Crystal  Space group  Method  Result
BCSc3  R-3m, No. 166  r²SCAN  transport spin polarization (negative if minority spins dominate) 0.0 %; minimum plasma energy ħω_p over all directions 0.63 eV; maximum directional plasma frequency ω_p,max 3.19 eV; ρλ 22.0 10⁻¹⁶ Ω m²; ρλ along the best axis 15.2 10⁻¹⁶ Ω m²; resistivity scaling figure of merit ρ_0 × λ (worst axis) 223.8 10⁻¹⁶ Ω m²
LaP2Tc2  I4/mmm, No. 139  r²SCAN  transport spin polarization (negative if minority spins dominate) 0.0 %
Ti3PtN  I4/mcm  GGA-PBE  transport spin polarization (negative if minority spins dominate) 0.0 %; ratio of the largest to the intermediate principal plasma frequency 1.8
Cs3Tl5  Cmcm  r²SCAN+rVV10  transport spin polarization (negative if minority spins dominate) 0.0 %; rms group velocity of electrons at the Fermi energy 2.89 10⁵ m/s; minimum plasma energy ħω_p over all directions 1.47 eV; ρλ 51.6 10⁻¹⁶ Ω m²; ρλ along the best axis 40.1 10⁻¹⁶ Ω m²; resistivity scaling figure of merit ρ_0 × λ (worst axis) 70.9 10⁻¹⁶ Ω m²
Li4PdPt3  P-6m2, No. 187  r²SCAN+rVV10  transport spin polarization (negative if minority spins dominate) 0.0 %; rms group velocity of electrons at the Fermi energy 9.35 10⁵ m/s; minimum plasma energy ħω_p over all directions 3.52 eV; ρλ 10.0 10⁻¹⁶ Ω m²; ρλ along the best axis 7.4 10⁻¹⁶ Ω m²; resistivity scaling figure of merit ρ_0 × λ (worst axis) 34.0 10⁻¹⁶ Ω m²
B2C2Ti3  R-3m, No. 166  r²SCAN  transport spin polarization (negative if minority spins dominate) 0.0 %
ZrVP  Pnma  r²SCAN  transport spin polarization (negative if minority spins dominate) 0.0 %; minimum plasma energy ħω_p over all directions 2.49 eV; maximum directional plasma frequency ω_p,max 2.84 eV; ρλ 22.5 10⁻¹⁶ Ω m²; ρλ along the best axis 20.0 10⁻¹⁶ Ω m²; resistivity scaling figure of merit ρ_0 × λ (worst axis) 26.5 10⁻¹⁶ Ω m²
Ge3Ru2Y3  Cmcm, No. 63  r²SCAN  transport spin polarization (negative if minority spins dominate) 0.0 %; minimum plasma energy ħω_p over all directions 1.72 eV; maximum directional plasma frequency ω_p,max 2.79 eV; ρλ 34.0 10⁻¹⁶ Ω m²; ρλ along the best axis 21.8 10⁻¹⁶ Ω m²; resistivity scaling figure of merit ρ_0 × λ (worst axis) 50.4 10⁻¹⁶ Ω m²